Simulation summary

We ran r2SCAN meta-GGA on the Ba1 Ni1 Sn3 (101) surface (space group I4mm) (a half layer of Ba termination above Sn and Ni and, on the other side, a half layer of Ba termination above Sn and Sn) and found that its mean surface energy is 0.72 J/m² and its mean tensile surface stress averaged over directions is 1.4 N/m. When Y_{Zn} in B4 ZnO is calculated with r2SCAN with HSE06 band edges (remark: further charges may be stable), the transition level below conduction band (+1/0) is 0.03 eV. When H_{i} in Cu2 Mg1 S2 Se2 Si1 (space group Fmm2) is calculated with r2SCAN with HSE06 band edges, the transition level above valence band (+1/-1) is 1.01 eV and the transition level below conduction band (+1/-1) is 1.40 eV. When the Ba7 Pd3 Sr1 (20-1) surface (space group Cm) (3 Ba termination above Sr and, on the other side, 4 Ba termination above 3 Pd) is calculated with r2SCAN+rVV10, the mean surface energy is 0.30 J/m², the cleavage energy is 37.0 meV/Å² and the mean tensile surface stress averaged over directions is -0.2 N/m. When the Cu1 S2 Sc1 Se1 Sn1 (100) surface (space group Cmcm) (Cu1 S2 Sc1 Se1 Sn1 termination above Cu1 S2 Sc1 Se1 Sn1) is calculated with r2SCAN meta-GGA, the outer atoms move out from slab middle (Sc) is -0.24 Å, the outer atoms move out from slab middle (Se) is 0.46 Å, the outer atoms move out from slab middle (Sn) is -0.32 Å, the outer atoms move out from slab middle (S) is -0.09 Å and the outer atoms move out from slab middle (Cu) is -0.27 Å. We ran r2SCAN with HSE06 band edges on Sb_{Te} in F1 O3 Sc1 Te1 (space group Pnna) (growth conditions giving the lowest defect formation energy) and found that its formation energy with Fermi level in mid gap is 0.79 eV. We ran r2SCAN with HSE06 band edges on Ca_{Y} in Ca1 O6 Y2 Zr1 (space group R3) (3a position with (x, y, z) = (0, 0, 0.72)) and found that its transition level above valence band (0/-1) is 1.16 eV and its transition level below conduction band (0/-1) is 5.07 eV. We ran r2SCAN+rVV10 with HSE06 band edges on Cd_{Sn} in Ca1 Cd1 Se4 Sn2 (space group P2/m) (Wyckoff position 1f (0, 0.5, 0.5), growth conditions most favorable for the defect) (remark: Its formation energy is below zero at every Fermi level, so either the crystal takes up this defect in bulk, or a competing phase that would limit it isn't listed) and found that its formation energy with Fermi level in mid gap is -0.12 eV. When N_{O} in Al3 Ge2 O14 Sb1 Sr3 (space group P321) (Wyckoff site 6g, x = 0.16, y = 0.7, z = 0.33) is calculated with r2SCAN with HSE06 band edges, the unpaired electrons (charge +3) is 0.00, the unpaired electrons (charge +2) is 1, the unpaired electrons (charge +1) is 0.00, the unpaired electrons (charge 0) is 1 and the unpaired electrons (charge -1) is 0.00. We ran r2SCAN meta-GGA on neutral V_{Si} in K2NiF4-type Ca2SiO4 (space group I4/mmm) (in the silicon-rich limit) and found that its defect formation energy is 13.28 eV. When a C_{Si}-V_{Si} pair in beta-Si3N4 (space group P6_3/m) is calculated with HSE06 hybrid DFT (remark: the host may rearrange around C_Si–v_Si(-1); C_Si–v_Si can rearrange into a lower defect; v_Si can rearrange into a lower defect), the binding energy (positive if they attract) (C_Si(0) + v_Si(-1) → C_Si–v_Si(-1)) is 2.00 eV. We ran HSE06 hybrid DFT on Li_{i} in 3C-SiC and found that its transition level below conduction band (+1/0) is 0.04 eV. When Al_{Mg} in chalcopyrite MgSnAs2 (growth conditions giving the lowest defect formation energy) is calculated with r2SCAN+rVV10 with HSE06 band edges, the formation energy with Fermi level at valence band top (charge +1) is -0.54 eV and the formation energy with Fermi level at valence band top (charge 0) is 0.75 eV. We ran HSE06 hybrid DFT on W_{Tm} in Ac1 O6 Tm1 W1 (space group P312) (remark: 4f levels left out) and found that its transition level above valence band (+3/+2) is 2.89 eV, its transition level below conduction band (+3/+2) is 1.79 eV, its transition level above valence band (+2/+1) is 3.25 eV, its transition level below conduction band (+2/+1) is 1.43 eV, its transition level above valence band (+1/0) is 3.73 eV and its transition level below conduction band (+1/0) is 0.94 eV. When the (010) surface of alpha-PbO2-type SnO2 (space group Pbcn) (ending in 2 O over Sn) is calculated with r2SCAN meta-GGA, the filled surface states above valence top is 0.36 eV and the tensile surface stress averaged over directions is 2.3 N/m. We ran HSE06 hybrid DFT on the Bi3 S6 Sb1 (10-1) surface (space group P2_1/m) (S termination above Bi, from the bulk band edges) and found that its electron affinity is 4.34 eV.